Task: estimate the HSE06 result for MgPb3Sn2S6 in No. 156 (cell parameters taken from MgPb3Sn2Se6).
Answer: calculated E_g^dir 1.472 eV

Q: What does optB88-vdW give for KTaSe2 in No. 194?
A: The calculated E_g^dir is 1.185 eV.

Task: estimate the HISS result for carbon ditelluride in No. 205 (under 2 GPa pressure).
Answer: calculated E_g^dir 1.549 eV

Task: estimate the HSE06 result for germanium carbide in No. 156 (cell parameters taken from SiC).
Answer: calculated E_g^dir 4.586 eV